Within HISS, a 2D slab of GeAsSe is found to have an ionization potential (IP) of 5.7 eV. Within MS-PBEl, the (100) face of TiSiC2 (P-4m2) (11.1 Å film) is found to have an ionization potential (IP) of 4.2 eV. Within sX-LDA, the (101) surface of TlAlPo2 (I4/mcm) (10.7 Å film) is found to have an ionization potential (IP) of 5.0 eV. Within DFT (r2SCAN), the (110) face of Fr2Pd3Te4 (Fmmm) (6.0 Å film) is found to have an ionization potential (IP) of 3.3 eV. The (100) face of PbBrI (Pnma) (8.7 Å film) was studied in DFT (r2SCAN), where its ionization potential (IP) equals 6.1 eV. Within DFT (r2SCAN), the (010) surface of Cs2AgNbS4 (Fddd) (10.6 Å film) is found to have an ionization potential (IP) of 4.9 eV. Within HSEsol, the (100) surface of Hg2ZnSTe2 (I-4m2) (10.9 Å film) is found to have an ionization potential (IP) of 5.5 eV. Within TASK, a 2D slab of Mo2Te3Se (remark: doubtful) is found to have an ionization potential (IP) of 4.7 eV.